compound; space group; theory; a [Å]; unit cell dimension b [Å]; c [Å]; ρ [g/cm3]; average nearest-neighbor distance [Å]; conventional-cell β [°]
MnPt3O8; C2/m; GGA-PBE; 8.948; 6.227; 4.603; 9.946; 1.962; 90.12